- Rb2CrCl4 [I4/mmm]: r2SCAN computed band gap 0.0 eV
- WReO4 [P2/c]: r2SCAN ρ 11.31 g/cc, energy above the convex hull of competing phases 110 meV per atom, atomisation energy per atom 6.32 eV atom⁻¹, Fermi-level density of states 0.20 per eV per atom
- RhZn2 [Fddd]: r2SCAN computed band gap 0.0 eV
- TlOsF6 [R-3]: r2SCAN computed band gap 2.0 eV
- CeB4C2 [I4/mmm]: r2SCAN net magnetization 0.0 Bohr magnetons per atom
- Cs2InAlH6 [Cmcm]: r2SCAN E_f -0.3 eV atom⁻¹
- Fe2ZnP2 [P-4m2]: r²SCAN+rVV10 net magnetization 0.0 Bohr magnetons per atom
- CsLuOF2 [P6_3/mmc], spin-restricted: HSE06 V/N 20 A^3/atom